Q: What does optB88-vdW//rev-vdW-DF2 give for the reaction CH3CNCH3* + O* → CH3NCCH2* + OH* on Ru(10-11) (remark: not checked against measurements)?
A: The ΔE_r (each adsorbed species calculated separately) is 0.35 eV.

Task: estimate the r2SCAN+rVV10//rev-vdW-DF2 result for N2H4(a) → NH2NH(a) + H(a) on the Mo(110) surface with a preadsorbed fluorine density of 10.7 atoms/nm² (1.12 nm² surface supercell) (remark: not checked against measurements; the layer has a lower arrangement that the search missed).
Answer: ΔE_r (each adsorbed species calculated separately) -0.82 eV